Simulation summary

- zirconium nitride (ZrN) (Fm-3m, No. 225), molybdenum atoms randomly occupying zirconium lattice sites, 24% of Zr sites, equivalent to 12.0 per 100 total lattice sites: GGA-PBEsol typical Mo–Mo NN distance 2.99 Å, typical nearest-neighbor distance from Mo to Zr 2.96 Å, typical nearest-neighbor distance from Mo to N 2.17 Å, typical Zr–Zr NN distance 3.11 Å, typical nearest-neighbor distance from Zr to N 2.20 Å, typical N–N NN distance 3.08 Å